Calculated properties

crystal  method  interfacial energy [J m⁻²]
lithium/InGaAs2(001)  r²SCAN  -2.57
CrPt3/gallium nitride (0001)  r²SCAN  1.20
ScFe2/germanium(001)  r²SCAN  0.10
divanadium hydride/boron arsenide (001)  r²SCAN  1.00